Compound & Case & Method & Remark & Result \\
\hline
bare monoclinic ZrO2(-111) & Al atom (bonded to 2 C and Cl, and to O of the surface) of intact adsorbed AlMe2Cl, coverage 0.75 per nm² & r2SCAN+rVV10 & - & shortest Al–C bond length 1.94 Å; maximum Al–C bond length 2.01 Å; interatomic distance between bonded Al and Cl atoms 2.30 Å; Al–O bond length to the surface 1.76 Å; vertical distance above the highest heavy atom of the adsorbate-free surface 1.6 Å \\
hydroxylated bixbyite Y2O3(111), with 3.1 bridging OH per nm² & Al atom (in C2H6Al; bonded to 2 C, and to 2 O of the surface) of the adsorbed product of the step O-H* + AlMe3 → O-AlMe2* + CH4, coverage 0.52 per nm² & r2SCAN+rVV10 & the product may have lower forms & shortest Al–C bond length 1.97 Å; maximum Al–C bond length 1.99 Å; shortest Al–O bond length to the surface 1.79 Å; maximum bond length r$_{max}$(Al–O_surf) 1.85 Å; vertical distance above the highest heavy atom of the adsorbate-free surface 1.4 Å \\